First-principles data

When RuW<sub>2</sub>Se<sub>4</sub> (space group P-1) is calculated with G0W0 from r2SCAN (with r2SCAN's spin-orbit coupling added), the theoretical least direct gap by G0W0 with spin-orbit coupling is 1.03 eV and the theoretical excess of the least direct gap over the band gap by G0W0 with spin-orbit coupling is 0.09 eV.

When a scheelite-type strontium molybdate(114) slab is calculated with r2SCAN, the surface energy is 0.63 J/m².